Calculated properties

We ran HSE06-D3//r2SCAN+rVV10 on GaEt3 adsorbed on α-cristobalite SiO2(101) with 4.9 Si-CH3 per nm² (non-dissociative adsorption, θ = 0.61 nm⁻²) (remark: not checked against measurements) and found that its ΔE<sub>ads</sub> (negative means binding) is -0.64 eV.